[r2SCAN+rVV10] VPo2 (C2/m): density = 9.13 g/cm³, energy above competing phases = 72 meV/atom, cohesive energy = 3.46 eV/atom, states at Fermi level = 0.52 per eV per atom
[r2SCAN+rVV10] Mg3Rh2Sb4 (#9): energy of formation = -0.4 eV per atom
[r2SCAN] Cu2RhO2F (#11): net moment = 0.0 μB per atom
[r2SCAN+rVV10] MgNiGe3As4 (#2): energy of formation = -0.2 eV per atom
[r2SCAN] LaGaO2 (P4/nmm): net moment = 0.0 μB per atom
[r2SCANh] ZnCoO2 (#33): net moment = 0.0 μB per atom
[r2SCAN] MnRu4 (#166): shear modulus = 151 GPa, Young's modulus = 380 GPa
[r2SCAN] Ca4O3 (#123): density = 2.88 g/cm³, energy above competing phases = 30 meV/atom, cohesive energy = 5.14 eV/atom, states at Fermi level = 0.05 per eV per atom
[r2SCAN] HfNbMn4Al2 (#123): net moment = 1.3 μB per atom
[r2SCAN+rVV10] Ba2Hg6ScCr3Os4O24 (#148): density = 9.93 g/cm³, energy above competing phases = 112 meV/atom, cohesive energy = 4.75 eV/atom
[r2SCAN] LiGaGe3 (#26): density = 5.00 g/cm³, cohesive energy = 3.35 eV/atom, states at Fermi level = 0.037 per eV per atom
[r2SCAN] Sc3BBi (Pm-3m): calculated band gap = 0.0 eV
[r2SCAN+rVV10] pyrite-type cobalt ditelluride: largest atomic moment = 1.10 μB, magnetisation = 0.18 T, size of the spin polarisation at Fermi level = 82 %, lead of parallel spins over the best other order = 119 meV per magnetic atom
[r2SCAN+U] CoO (Fm-3m): shear modulus = 79 GPa, Young's modulus = 210 GPa [expt.: CoO (cubic, Fm-3m): Young's modulus = 186 GPa (293 K, polycrystal average from single-crystal data); CoO (rock salt, Fm-3m): shear modulus = 72 GPa (single crystal, 300 K, Hill average from single-crystal constants, resonance)]
[r2SCAN] In2C (#28): energy of formation = 0.0 eV per atom
[r2SCAN] molybdenum mononitride (MoN) (#215): energy of formation = -0.3 eV per atom [expt.: MoN (phase not stated): formation enthalpy = -70 kJ/mol]
[r2SCAN] Mn3N (#182): bulk modulus = 92 GPa
[r2SCAN+U] YCrNbO6 (#33): largest atomic moment = 1.68 μB, magnetisation = 0.23 T, lead of parallel spins over the best other order = 6 meV per magnetic atom
[r2SCAN] calcium selenate (CaSeO4) (#215): energy of formation = -1.7 eV per atom [expt.: CaSeO4 (phase not stated): formation enthalpy = -265.25 kcal/mol (298 K)]
[r2SCAN] Na2Mg3Pb2 (001) surface (#112): work function = 2.9 eV
[AFQMC on cohesion (with the RPA's size correction)] LiBe4N3 (#156): cohesive energy by AFQMC = 4.88 eV per atom, share of the cohesive energy that comes from correlation = 31 %
[r2SCAN+U+rVV10] VMoF8 (#2) (remark: the magnetic order is undecided): net moment = 0.3 μB per atom
[the learned potential PET-MAD, at its own relaxed structure and not DFT's] Cu2TiO5 (#15): volume in a learned potential, at its own relaxed structure = 10.07 Å³ per atom, formation energy in a learned potential, at its own relaxed structures = -1.437 eV per atom, energy above rivals in a learned potential, at its own relaxed structures = 217 meV per atom
[r2SCAN] TaFe2 (#227): largest atomic moment = 2.39 μB, magnetisation = 1.20 T, size of the spin polarisation at Fermi level = 41 %, lead of parallel spins over the best other order = 35 meV per magnetic atom